Computed values

[rev-vdW-DF2] Ir(111), with a quarter layer of O in fcc hollows (2×2), band of the C-C stretch of CH bonded to two C and Ru (the lower in wavenumber of 2 such; 2 modes per cell) at the reacting site after the step RuCp2 → C10H9Ru* + H* (RuCp2 dissociates at a C-H bond of a ring), 1.0 nm² cell (remark: the product may have lower forms): bond length averaged over the stretching bonds = 1.435 Å
[DD-PBE0 on HSE06 geometries] wurtzite gallium mononitride, Mn on the Ga site adjacent to In on the Ga site (Mn_{Ga}–In_{Ga}), charge 0, spin 2, about Cs symmetry, nucleus: Ga with 4 N at 1.94 Å, 3.26 Å from the atom with the most spin, mean of 2 alike: nuclear quadrupole coupling constant (NQCC) of gallium-69 = 5.27 MHz, integrated spin magnetization in the atom's Voronoi volume = 0.008 electrons
[RPBE] interstitial N at the coincidence interface of Si-terminated NiSi2(111) with O-terminated α-quartz SiO2(0001), one solute atom per 0.88 nm², matched at 7:4 surface cells, rotated by 19.1°, SiO2 strained by 2.4% and 2.4% (remark: not checked against measurements; an idealized interface, with no sites tried inside the SiO2; the partner has distorted): minimum segregation energy over all sites, referenced to an interstitial site in bulk NiSi2 (negative = attractive) = -2.33 eV
[r2SCAN+rVV10] adsorbate-free bixbyite Y2O3(111), etch step *Y + *OH + HF(g) → *Y-F + H2O(g) (HF turning OH into H2O; once the site has reacted with 1 HF), 1.94 nm² cell: vacuum-referenced highest occupied eigenvalue of the slab prior to the step = -5.57 eV, vacuum-aligned LUMO level of the starting slab = -2.06 eV, change in the slab's outward dipole per simulation cell on going from the unreacted surface to the saddle point = -0.15 e Å
[TASK on r2SCAN geometries] In2O3 (Ia-3) with Br on 1.04% of the O sites (4.8×10²⁰ cm⁻³), periodic array of neutral dopants, at the undoped r2SCAN lattice, no spin-orbit coupling (remark: the same calculation in HSE06 missed its lab check): BM shift (undoped host, RBA, same electron density n) = 0.768 eV, optical effective mass of the undoped host in the rigid-band approximation at the same electron concentration = 0.345 m₀, unscreened plasma energy of the undoped host in the rigid-band approximation at the same electron concentration = 1.38 eV
[r2SCAN] additional gallium atom in the amorphous TaC matrix, relaxed from the largest voids, mean over sites (remark: this method missed its lab check; a learned potential made the glass; the glass settled further at some sites; a lower path may be missing; other atoms move most in some hops; single hops understate the barrier to diffusion): smallest single-jump activation barrier = 1.90 eV
[ωB97M-V//ωB97X-D3(BJ)] gaseous Re(CH3CH(CH3)O)Cl4 (remark: the singlet is spin-contaminated, so the true gap may be twice this; strong spin-orbit coupling is left out): ΔE(triplet → singlet) = 30.3 kJ/mol
[r2SCAN] molybdenum mononitride (Pnma), Fe on the Mo site (Fe_{Mo}), rich limits set by the pure elements or spontaneous vacancies, ignoring other compounds (remark: not checked against measurements; the perfect host can distort, which makes this less sure): solution energy of Fe under Mo-rich conditions, relative to bulk Fe = 1.02 eV, solution energy of Fe under N-rich conditions, relative to bulk Fe = 0.00 eV